First-principles data

formula; space group; system; method; remark; surface energy per unit area [J/m^2]
Ca3AuN; Pnma, orthorhombic; (1 0 1) face; r2SCAN meta-GGA; -; 0.7
Pb3ZnNb2O9; Cm; (001) surface; r2SCAN meta-GGA; may be polar; 0.9
Sc2Au2Sn; P4/mbm, tetragonal; (2 2 1) face; r2SCAN meta-GGA; -; 1.2
Sr3Ga2O6; P1, triclinic; (1 1 0) face; r2SCAN+rVV10; -; 1.2
PrCo2Ge2; I4/mmm, tetragonal; (1 1 6) face, NM calculation; r2SCAN meta-GGA; -; 1.5
SrCa2Ti2O7; I4/mmm, tetragonal; (1 1 0) face; r2SCAN meta-GGA; -; 1.1
spinel HgAl2Se4; -; (1 0 0) face; r2SCAN meta-GGA; -; 0.4
La3SbSe2; Immm, orthorhombic; (1 0 3) face; r2SCAN meta-GGA; -; 0.6
Nb5SiB2; I4/mcm, tetragonal; (1 1 2) face; r2SCAN meta-GGA; -; 3.0
Hg3TeS2; Cc, monoclinic; (0 1 0) face; r2SCAN+rVV10; -; 0.3
HfZr4C5; I4/mmm; (112) surface; r2SCAN meta-GGA; -; 2.1
Y16TaMo15O48; P-1, triclinic; (1 2 1) face; r2SCAN+U; may be polar; 1.4